Calculated properties

a HfTi2SiC4(11-20) slab [P3m1, No. 156] (8.4 Å slab) was studied in PBEsol, where its ionization energy equals 3.8 eV.